- ordered Bi₃O₄I₀.₅Cl₀.₅ (I4/mmm): hybrid DFT (HSE06) formation energy per atom -1.16 eV atom⁻¹